Task: estimate the DFT-HSE06 result for La3Au3BiSbPH3 in R3.
Answer: maximum phonon frequency at Γ (simulation cell) 1315 1/cm and excess enthalpy over a mechanical mixture of R3 La3Au3Bi2SbH3 and R3 La3Au3SbP2H3 -4.039 meV atom⁻¹

Task: estimate the MACE-MPA-0+D3(BJ) (machine-learned potential) result for InSbSe3 in Cmc21 (-1.5% uniaxial strain along [100]) (remark: without LO-TO splitting).
Answer: maximum zone-center phonon frequency (no LO-TO splitting) 214 1/cm

Task: estimate the DFT-PBEsol result for ScPt2In in P4/mmm.
Answer: single-crystal elastic constant C33 255.4 GPa, single-crystal elastic constant C44 60.59 GPa, orientationally averaged unscreened plasma frequency 5.013 eV, ab-plane unscreened plasma frequency 6.019 eV, bare c-axis plasma frequency ω_p,c 1.717 eV and product of resistivity and electron mean free path, averaged over directions 12.82 10⁻¹⁶ Ω m²

Task: estimate the PBEsol+SOC result for FeIrPt2 in No. 47 (remark: not the ground state).
Answer: total magnetic moment per atom 0.80 μB/atom

Task: estimate the DFT-HSE06 result for stannic sulfide in No. 227 (-1.2% uniaxial deformation along [001]).
Answer: lowest optical phonon frequency at Γ (imaginary shown as negative) 63.15 1/cm

Task: estimate the r2SCAN+rVV10+SOC result for MoB in I41/amd.
Answer: theoretical E_g 0.00 eV
In experiments on it, the band gap is 0 eV (α, metallic, no gap).

Task: estimate the DFT (LDA) result for Ag2Br6PbSn in No. 8.
Answer: directionally averaged hole effective mass (harmonic mean) 0.805 mₑ

Task: estimate the DFT-PBEsol result for high-pressure δ-divanadium pentoxide (+3% (010) biaxial strain).
Answer: lowest optical phonon frequency at Γ (imaginary shown as negative) 82.79 1/cm, direction-averaged optical dielectric constant 8.793 and mean long-wavelength refractive index 2.965
In experiments on unstrained V2O5 (Pmmn), the electronic permittivity is 4 and the refractive index is 2.42.